Computed values

compound	symmetry	system	functional	remark	surface energy [J/m2]	lab value
O$_{2}$Si	I$\bar{4}$	(110)-oriented surface, 6.3-Å-thick slab	BKS (force field)	doubtful	2.48	O2Si (amorphous, fused silica): mean surface energy 0.3 J/m² (approximate, solid-vapour)
AlAsGeSe	P4/mmm	(110)-oriented surface, 10.9-Å-thick slab	PET-OMAD-S (machine-learned potential)	-	0.29	-